According to PBEsol on r2SCAN geometries, Cr interstitial migration in vanadium(III) nitride (VN) in P-6m2 (remark: not checked against measurements) has a diffusion barrier along [001] of 1.14 eV, an upper limit on the migration energy for diffusion in all three dimensions of 1.72 eV and a transition-state solution energy of Cr, highest saddle, vs. elemental bulk Cr of 9.93 eV. At the r2SCAN meta-GGA level, diffusion of the pair of substitutional Sb and a vacancy on Si sites in bulk fluorite CoSi2 (remark: not checked against measurements) shows an E_mig of 1.84 eV. According to DFT (PBEsol), Hf interstitial migration in calcium difluoride (CaF₂) in Fm-3m (path: the lowest for long-range travel, charge +2) (remark: not checked against measurements) has an E_mig of 2.71 eV. According to RPBE on r2SCAN geometries, Li diffusion via vacancies in AlSc in Pm-3m (on the Sc sublattice, in a pair with one Sc vacancy) (remark: not checked against measurements; the whole cell distorts, so it may depend on the cell's size; an upper bound; activation energies built on it missed their lab check) has an Em (3D) of 1.52 eV and an E_saddle,max (solute hops) − E_min (solute–vacancy pair) of 1.09 eV. At the RPBE on r2SCAN geometries level, Mg migration by the interstitial mechanism in HfB2 in P6/mmm (remark: not checked against measurements) shows an Em in the (001) plane of 2.72 eV, an Em (3D) of 3.23 eV, a ΔE (true interstitial − most stable form, on a host atom's site) of 2.24 eV and a direct interstitial hopping barrier (no intermediate substitutional configuration) of 0.48 eV. According to r2SCAN meta-GGA, Pd interstitial migration in titanium (Ti) in P6₃/mmc (remark: not checked against measurements; a lower path may be missing; activation energies built on it missed their lab check) has an Em in the (001) plane of 0.38 eV and an upper limit on the migration energy for diffusion in all three dimensions of 0.46 eV. According to optB86b-vdW on r2SCAN geometries, Be diffusion via vacancies in ruthenium monosilicide (RuSi) in Pm-3m (on the Si sublattice, in a pair with one Si vacancy) (remark: not checked against measurements; activation energies built on it missed their lab check) has an Em (3D) of 1.88 eV and an E_saddle,max (solute hops) − E_min (solute–vacancy pair) of 1.25 eV. According to optB86b-vdW on r2SCAN geometries, Bi diffusion via vacancies in moly disilicide (MoSi₂) in I4/mmm (on the Si sublattice, in a pair with one Si vacancy) (remark: not checked against measurements; activation energies built on it missed their lab check) has an Em in the (001) plane of 0.99 eV, an upper limit on the migration energy for diffusion in all three dimensions of 1.81 eV and an E_saddle,max (solute hops) − E_min (solute–vacancy pair) of 0.40 eV. According to r2SCAN meta-GGA, Sb migration by the vacancy mechanism in Ta2AlC in P63/mmc (on Al's site, paired with a vacancy of Al) (remark: not checked against measurements; activation energies built on it missed their lab check) has an Em in the (001) plane of 0.71 eV and an E_saddle,max (solute hops) − E_min (solute–vacancy pair) of 0.50 eV. At the DFT (PBEsol) level, diffusion of the F interstitial or interstitialcy in bulk WC-type TaN (remark: not checked against measurements) shows an E_mig of 3.27 eV. According to PBEsol on r2SCAN geometries, Sc diffusion via vacancies in titanium diboride (TiB₂) in P6/mmm (on the Ti sublattice, in a pair with one Ti vacancy) (remark: not checked against measurements; activation energies built on it missed their lab check) has an Em in the (001) plane of 6.16 eV, an upper limit on the migration energy for diffusion in all three dimensions of 9.38 eV and an E_saddle,max (solute hops) − E_min (solute–vacancy pair) of 5.33 eV. According to r2SCAN meta-GGA, diffusion of the pair of substitutional S and a vacancy on Al sites along the Σ5 (310)[001] symmetric tilt grain boundary in CsCl-type IrAl (remark: not checked against measurements; a path might leave an antisite behind) has a diffusion barrier along [1-30] of 4.96 eV, a migration barrier along the easiest direction, referenced to bulk of -0.21 eV and a migration barrier in the easiest direction minus the bulk's, plus the segregation energy of -2.43 eV.